Computed values

formula; symmetry; theory; mean Bader basin volume (Ca) [Å³]; mean Bader basin volume (Os) [Å³]; mean Bader basin volume (O) [Å³]
Os2CaO6; P-31m; r²SCAN; 12.4; 11.0; 13.6